Q: What does r2SCAN meta-GGA give for N migration by the interstitial mechanism in TaC [Fm-3m] (at the highest saddle for diffusion in three dimensions, N next to 4 C and 4 Ta) (remark: rough, from a coarse k-mesh)?
A: The relaxation volume ΔV_rel is 9.5 Å^3.

Task: estimate the ωB97M-V/SMD//B3LYP-D4 result for the GaP model cluster Ga(OH)2(H2O)-PH2 at the second intermediate of its gallium–phosphorus bond cleavage by H3PO4 in aqueous medium (3 further explicit waters, etchant at 1 mol/L, a path on which the metal first binds the new group; at this point: with the bond whole and a new group other than water on the metal).
Answer: Ga–P(leaving group) Wiberg bond index 0.46, IAO partial charge of the central Ga 1.21 e and IAO charge q(P) of the leaving atom 0.24 e

Q: What does r2SCAN+rVV10 give for the reaction [C3H8N]* + HfCp(NMe2)3 → NMe2* + [C3H8N]Hf(C5H5)(NMe2)2* (HfCp(NMe2)3 = (cyclopentadienyl)tris(dimethylamido)hafnium) at a full inhibitor layer of trimethylamine (bound by NMe3 → C3H8N* + ½ H2; 3.2 per nm²) on clean Ru(0001) surface (A = 1.57 nm² per cell) (remark: an unconfirmed saddle)?
A: The smaller reactive Hf-N separation at the transition state is 2.35 Å, the longer of the two Hf-N distances involved in the reaction at the transition state is 2.64 Å and the N–Ru distance between the reacting atoms in the transition state is 2.63 Å.

Q: What does r2SCAN+rVV10 give for HCl on the 2×1 reconstructed Si(100) surface terminated by one Br per dimer atom (coverage 0.85 × 10¹⁴ cm⁻², molecular state)?
A: The Q_Bader(adsorbate), net is -0.01 e and the adsorption-induced vacuum level shift is 0.28 eV.

Q: What does ωB97M-V//ωB97X-D3(BJ) give for gaseous B(AsH3) (name: (arsine)boron) (remark: not checked against measurements)?
A: The vertical ionization energy is 6.75 eV, the adiabatic ionization potential is 6.63 eV, the vertical electron affinity is 0.36 eV, the adiabatic EA (anion relaxes to weakly associated fragments) is 0.85 eV and the anion VDE (anion is a weakly bound complex of fragments) is 0.83 eV.

Q: What does PBE0-D3(BJ)//ωB97X-D3(BJ) give for gaseous Rh(dmae)2 (name: bis(2-dimethylaminoethoxo)rhodium) (remark: not checked against measurements)?
A: The vertical ionization energy is 6.39 eV, the adiabatic ionization potential is 6.30 eV, the EA (adiabatic) is 0.26 eV and the negative-ion vertical detachment energy is 0.53 eV.

Q: What does r2SCAN+rVV10 give for the reaction SiH4(g) → SiH3* + H* (dissociative adsorption; SiH3 goes to the Si atom and H to the Ge atom) at the two atoms of one dimer (bare Si and bare Ge) on clean Si0.5Ge0.5(001)-2×1, strained to the lattice of Si (−2.0%) (2.36 nm² cell) (remark: this method missed its lab check on barriers; one random arrangement of the alloy)?
A: The barrier height referenced to the adsorbed state is 0.49 eV, the apparent barrier referenced to separated reactants is 0.14 eV, the ΔE‡_rev is 2.03 eV and the overall energy barrier (largest rise from any state to a later one) is 0.49 eV.

Task: estimate the HSE06 on r2SCAN geometries result for a Zn atom (bonded to 4 O at 1.92 to 2.18 Å) in amorphous oxide with a metal composition of In:Ga:Zn = 4:2:3 (quenched, defect-free, sample ID 1) (remark: such values missed their lab check; a learned potential made the glass).
Answer: QCC C_Q for Zn-67 -25.3 MHz

Task: estimate the r2SCAN+rVV10 result for AlN(10-10), with one F on each top Al and one H on each top N, after replacing 1.1 N per nm² by 3 F each (surface area of 0.93 nm² per cell) (remark: a rebuilt layer, which a real surface needn't reach; from a provisional projection).
Answer: ICOHP_avg,before of retained Al–N back bonds for surface Al that ends up bonded to 1 added F -5.63 eV and mean ICOHP of remaining aluminum–nitrogen back bonds after the modification at surface Al attached to 1 added F -5.89 eV

Task: estimate the r2SCAN meta-GGA result for a Si_C center in 4H-SiC (most stable configuration of each charge state) (remark: not checked against measurements).
Answer: min eig(P_ij), elastic dipole tensor, q = +1, E_F − E_VBM = 0 (positive for expansion) 16.5 eV, middle eigenvalue of the elastic dipole tensor, charge state +1, E_F at the valence band maximum (positive for lattice expansion) 22.0 eV and largest principal value of the elastic dipole tensor in charge state +1 with the Fermi level at the VBM (positive for lattice expansion) 25.2 eV

Task: estimate the DD-RSH-CAM result for a Mn_W center in 2H-WS2 [P63/mmc] (remark: less sure for a partly filled d or f shell; this method missed its lab check).
Answer: acceptor ionization energy (0/1-) 0.46 eV and (0/1-) thermodynamic transition level below the conduction band edge 1.16 eV

Q: What does RPBE on rescaled r2SCAN geometries give for a free-standing (100) nanofilm (thickness 0.75 nm) of AlRu [Pm-3m] (5-atomic-layer slab, Al termination on both surfaces, ordered F overlayer adsorbed on the upper one at a coverage of 5.6 atoms/nm²) (remark: not checked against measurements)?
A: The adsorption energy per F atom relative to ½ F2 (negative = bound, no ZPE) is -4.37 eV.

Q: What does r2SCAN on r2SCAN+rVV10 geometries give for the reaction Zr-O + H2O → Zr-OH + H-O of one molecule with one Zr-O bond in amorphous ZrSiO4 (mean over 3 typical bonds) (remark: barely checked against measurements; a learned potential made the glass; probably about 0.2 eV too low, to judge by coupled cluster on molecules; the search is unsure in glasses with a metal; at some sites the attacked bond doesn't fully break; at some sites a higher saddle may lie on the way; at some sites it includes a lasting rearrangement of the glass)?
A: The TS energy (relative to the isolated molecule and bare glass) is 1.42 eV.

Q: What does B3LYP-D4/C-PCM give for the first transition state in the aqueous cleavage of the Si-H bond of Si(OH)2F-H by F⁻ (3 further explicit waters, etchant at 1 mol/L, associative path; at this point: Si-F forms)?
A: The Si–H_LG distance (LG: leaving group) is 1.465 Å, the imaginary frequency magnitude is 137 1/cm, the d(Si–F) of the forming bond is 2.279 Å and the angle between the incoming and leaving groups at the reaction center is 77 degrees.

Task: estimate the HSE06 hybrid DFT result for an O vacancy near the interface of nitrided SiO2 on the polar faces of 4H-SiC (5.5 Å into the amorphous SiO2 from interface 1, the Si face, (0001), of 4H-SiC against nitrided SiO2, at a site bonded to 2 Si) (remark: one site in one model).
Answer: total spin magnetic moment (q = +2) 0.00 Bohr magnetons and shortest Si-Si distance across the vacancy in charge state +2 5.12 Å

Q: What does RPBE give for Pt [Fm-3m] (shear plane (111), shear direction [11-2], remaining stresses zero) (remark: not checked against measurements; so low a stress is rough, and there may be a later peak; sensitive to the electronic smearing)?
A: The shear strain (engineering) at peak stress is 5.2 %.

Q: What does rev-vdW-DF2 give for the elementary step *SiCl2I2 → *SiCl2I + *I on tetragonal-phase MoSi2(110) with mixed Mo/Si termination (remark: the barrier may be too low, as DFT didn't follow the whole path)?
A: The d(Si–I) at the transition state for the bond being cleaved is 3.93 Å, the ν_imag of the transition state (magnitude, slab frozen) is 25 1/cm, the Q_ads^TS (Bader, net) is -0.80 e and the ΔZPE‡ (forward) is 0.00 eV.

Task: estimate the LAK on r2SCAN geometries result for an O atom (bonded to 4 Ga at 1.85 to 2.10 Å) in a-Ga2O3 (quenched, defect-free, sample ID 4) (remark: such values missed their lab check; a learned potential made the glass).
Answer: ¹⁷O quadrupolar coupling constant C_Q 2.74 MHz

Q: What does r2SCAN+rVV10//rev-vdW-DF2 give for AlH2F adsorbed on the Al/Ir-terminated IrAl(110) surface (remark: the same calculation in rev-vdW-DF2 missed its lab check on binding energies; a bond is so stretched that an adsorbate may be little more than its pieces)?
A: The G_ads (harmonic), 10 Pa, 200 °C is -2.91 eV, the G_ads (harmonic), 10 Pa, 300 °C is -2.66 eV and the G_ads (harmonic), 10 Pa, 400 °C is -2.42 eV.

Q: What does r2SCAN+rVV10 give for the C adatom defect in free-standing monolayer WSe2 (2H phase) (remark: the same atoms are lower as another defect; such values missed their lab check)?
A: The (2+/1+) thermodynamic transition level above the valence band edge is -0.23 eV, the (2+/1+) thermodynamic transition level below the conduction band edge is 1.93 eV, the CTL (+2/+1) w.r.t. vacuum is -5.57 eV, the (1+/0) thermodynamic transition level above the valence band edge is 0.63 eV, the donor ionization energy (1+/0) is 1.07 eV and the CTL (+1/0) w.r.t. vacuum is -4.71 eV.

Q: What does TASK give for Co2YSi2 [I4/mmm] (remark: not checked against measurements)?
A: The ballistic conductance per unit area across the (001) plane is 0.596 ×10¹⁵ S/m², the ballistic conductance per unit area across the (100) plane is 0.455 ×10¹⁵ S/m², the ballistic conductance per unit area across the (110) plane is 0.448 ×10¹⁵ S/m², the ballistic conductance per unit area across the (101) plane is 0.485 ×10¹⁵ S/m², the ballistic conductance per unit area across the (111) plane is 0.471 ×10¹⁵ S/m² and the orientation-averaged ballistic conductance per unit area is 0.516 ×10¹⁵ S/m².

Q: What does ωB97M-V/C-PCM//B3LYP-D4 give for the process HCl + Sn(OH)3(OGa(OH)2(H2O)) → Ga(OH)3(H2O) + SnCl(OH)3 in the aqueous phase (non-ionized species at 1 mol·L⁻¹ in pure water, solvent not modeled explicitly) (remark: checked against only a few measurements)?
A: The G(products) − G(reactants) at 25 °C is -47.3 kJ/mol.

Task: estimate the r2SCAN + one-dimensional multiphonon theory with HSE06 coupling result for interstitial H in HfZrO4 [Pc] (net spin 0 μB at charge +1 and 1 μB at charge 0) (remark: one charge is never the lowest (negative U); from an extrapolated curve; near or past the s-wave limit, so it only shows fast capture; such values missed their lab check badly, and real capture can be far faster).
Answer: direct MPE electron capture cross section at room temperature (initial charge +1) 7.2e-17 cm²

Task: estimate the DD-RSH-CAM result for a F_i center in zinc blende BP (remark: a lower state may be missing; this method missed its lab check).
Answer: (1+/0) thermodynamic transition level above the valence band edge 1.14 eV, donor ionization energy (1+/0) 0.81 eV, acceptor ionization energy (0/1-) 1.67 eV and (0/1-) thermodynamic transition level below the conduction band edge 0.28 eV